Computed values

According to r2SCAN+rVV10, a neutral S-on-Pt antisite (site 2 of 2) in HfSn2Pt2S10 (P3m1) (45-atom cell) has a mean outward shift of the defect site's first shell of neighbours of 0.071 Å and a largest shift of a host atom of 0.081 Å.
At the GLLB-SC level, monoclinic ordered HfS$_{0.2}$Se$_{1.8}$ (Cm) shows a computed smallest direct gap of 1.384 eV.
According to r2SCAN+SOC, Ba5RhAu2 (Pbam) (remark: doubtful: it includes the strain energy of another functional's geometry) has a formation energy of -0.5 eV/atom.
According to LDA+U, Cr substituting for Nb in Ba3SrNb2O9 (P-3m1) (1 in 4) has a net spin moment of the cell of 1 μB and a largest spin moment on one atom of 1.022 μB.
At the GGA-PBEsol level, a (010)-oriented orthorhombic SnPb$_4$Se$_2$Te$_3$ surface (Imm2) (12.6 Å thick layer) shows a surface energy of 0.2 J/m2.
According to LDA, orthorhombic ordered KLi$_2$Sb$_{0.5}$As$_{0.5}$ (Pmm2) has a mean electron effective mass of 0.25 m_e.
According to GGA-PBEsol, germanium at the nickel position ($\mathrm{Ge_{Ni}}$) (6-fold site) in cubic Ni$_7$GdO$_{12}$ (Im$\bar{3}$) (1 of 14 replaced) has a density of states within about 0.4 eV of the Fermi level of 0.645 states/eV per atom, a spin polarisation near the Fermi level of -17.64 %, a net spin moment of the cell of 19.98 μB and a largest spin moment on one atom of 6.890 μB.
According to mBJ, orthorhombic PtKCsTe$_2$ (Imm2) (remark: doubtful) has a mean electron effective mass of 0.62 m_e.